Computed values

* film of rhombohedral aluminum fluoride (101̄4) on orthorhombic barium titanate (010): r2SCAN+rVV10 work of separation 1.34 J/m², shortest distance across 1.82 Å, interface dipole 3.23 eV